Computed values

r²SCAN gives CaK2Se2 (space group P-3m1) a ΔH_f of -1.55 eV per atom.